First-principles data

crystal; case; theory; remark; 0 K thermochemical limit for the reaction [eV]
CF3CF2CF2CF2CF2⁺ + F + 2e⁻ channel in electron ionization of gaseous C5F12; parent molecule: perfluoropentane; PBE0-D3(BJ)//ωB97X-D3(BJ); -; 14.00
reaction IrCl(CO)3(g) + e⁻ → IrCl(CO)2(g) + CO⁺(g) + 2e⁻; -; CCSD(T)//ωB97X-D3(BJ); not checked against measurements; 15.40
ZrH⁺ + H + 2e⁻ channel in electron ionization of gaseous ZrH2; -; ωB97M-V//ωB97X-D3(BJ); not checked against measurements; 9.47
O⁻ production by DEA to gas-phase NiOI with NiI as the neutral fragment; -; CCSD(T)//ωB97X-D3(BJ); not checked against measurements; 1.88
reaction Mo(NH2)2(g) + e⁻ → Mo(NH2)⁺(g) + NH2(g) + 2e⁻; -; r²SCAN-D4//ωB97X-D3(BJ); not checked against measurements; 10.26
gas-phase dissociative ionization e⁻ + Ta(NtBu)(NEt2)2 → Ta(NtBu)(NEt2)⁺ (rearranged) + NEt2 + 2 e⁻; -; B2GP-PLYP-D3(BJ)//ωB97X-D3(BJ); not checked against measurements; 9.65
gas-phase dissociative electron attachment e⁻ + InCpCl2 → InCpCl⁻ (rearranged) + Cl; -; PBE0-D3(BJ)//ωB97X-D3(BJ); not checked against measurements; 0.64
reaction SnCl(OH)3(g) + e⁻ → SnCl(OH)2(g) + OH⁺(g) + 2e⁻; -; PBE0-D3(BJ)//ωB97X-D3(BJ); not checked against measurements; 16.48